crystal	symmetry	method	remark	enthalpy of formation [eV atom⁻¹]
Ag6Al	R-3	PET-OMat-S (machine-learned potential)	-	-0.05
CuAlSeTe	Cc, no. 9	PBEsol+D3(BJ)	doubtful: it includes the strain energy of another functional's geometry	-0.28
Hf5MoSi4	P4/m, no. 83	vdW-DF-C09	doubtful: it includes the strain energy of another functional's geometry	-0.82
SrCaAuN	Cmcm, no. 63	PBEsol+D3(BJ)	-	-1.00
V3Si4Ge2	C2, no. 5	PET-MAD-S 1.6 (machine-learned potential)	-	-0.32
K2TlBr3	Immm	HSE	-	-1.61
Sr3PdSn3Bi2	P-62m, no. 189	HSE	doubtful: it includes the strain energy of another functional's geometry	-0.71
Nb3N2	R-3c	DFT-LDA	doubtful: it includes the strain energy of another functional's geometry	-1.50
YRh2Bi2	Pmmn, no. 59	rev-vdW-DF2	doubtful: it includes the strain energy of another functional's geometry	-0.37
La4AuZn2Al	C2/m, no. 12	HSE	doubtful: it includes the strain energy of another functional's geometry	-0.47
Ba4Cd4P4Br3Cl	R3m, no. 160	PET-MAD-S 1.6+D3(BJ) (machine-learned potential)	-	-1.35
CoRu3Cu3	Imm2, no. 44	r²SCAN	-	0.23